With ωB97M-V//PBE0-D3(BJ), we obtain for the gas-phase reaction HfCl4(C2H4) → HfCl4 + C2H4 (remark: not checked against measurements) a ΔH_diss(298 K) of the bond of 19.0 kJ/mol, a Gibbs free energy of reaction at 298 K and 1 bar of -18 kJ/mol, a Gibbs free energy of reaction at 500 K and 1 bar of -45 kJ/mol and a Gibbs free energy of reaction at 700 K and 1 bar of -71 kJ/mol.
Calculations on F interstitial at the asymmetric 70° (10 6̄ 4̄ 1)/(8 6̄ 2̄ 9̄) grain boundary in hcp Ru (site 57 of 79, sorted from most to least stable with an ML potential, 0.99 solute atoms nm⁻²) with PBEsol + Landauer transport (remark: the same calculation in r2SCAN missed its lab check on pure metals' clean boundaries; it moved off that site as it relaxed) yield a change in specific resistance relative to the clean grain boundary of 0.024 fΩ m², a resistance-area product of 0.786 fΩ m², an average reflection probability R for electrons incident from the (10 6̄ 4̄ 1) grain of 52.4 %, an average reflection probability R for electrons incident from the (8 6̄ 2̄ 9̄) grain of 58.1 % and a specific Landauer conductance (per unit area) of 0.7027 ×10¹⁵ S/m².
Calculations on the reaction Hf(OtBu)4 → Hf(OtBu)3* + OtBu* (Hf(OtBu)4 = tetrakis(tert-butoxo)hafnium) at a full inhibitor layer of acetylacetone (enol) (bound by Hacac → C5H7O2* + ½ H2; 2.7 per nm²) on clean Cu(111) (supercell area of 1.48 nm²) with optB88-vdW//r2SCAN+rVV10 (remark: not checked against measurements; an unconfirmed saddle; the inhibitors move aside, over an unknown barrier) yield a TS energy relative to separated reactants of 0.76 eV, a barrier height measured from the adsorbed state of 1.84 eV and an increase in TS energy caused by the inhibitor, relative to the uninhibited surface, each at its best site of 1.52 eV.
With r2SCAN ΔSCF on r2SCAN+rVV10 geometries, we obtain for a surface Si atom (bonded to 4 Ni and Si, and to C of the adsorbate; level with the adsorbate-free surface's top heavy atom) beside intact adsorbed COS on pristine NiSi(010) in the Pnma setting with b as the smallest lattice parameter (θ = 0.89 nm⁻²) (remark: its lab check passed, but had no case like this; the thin slab distorts; the surface is metastable, as it has a lower form) an EB(Si 2p3/2) (EF = 0, calibrated to one experimental line) of 99.20 eV, a binding energy offset of the silicon 2p3/2 photoemission peak from the substrate's own peak of -0.36 eV, a ΔBE_initial(Si 2p3/2) vs. substrate peak of -0.43 eV and a final-state contribution to the Si 2p3/2 core-level shift relative to the substrate peak of 0.07 eV.